{"formula": "interstitial O atom in the vicinity of the a-HfO2/a-In3GaZn2O8 interface", "case": "5.8 Å into the amorphous In3GaZn2O8 from interface 2, bonded to 1 O at charge +2, bonded to 1 Ga + 2 In + 1 Zn at charge -2", "xc": "HISS", "remark": "one site in one model; a metastable level in HSE06; the glass itself may hold the carrier; the defect moves or rebonds away from this site; the same calculation in HSE06 missed its lab check", "(0/-1) charge transition level above the a-In3GaZn2O8 VBM [eV]": 2.42}